First-principles data

Formula, Symmetry, Case, Functional, Largest displacement of a host atom [angstrom]
Ga2O7Si2, No. 12, "H_i^{0} center, simulation box of 33 atoms", r²SCAN, 0.892
BeO, P63/m, "neutral H interstitial, 36-atom cell", HSE06, 0.012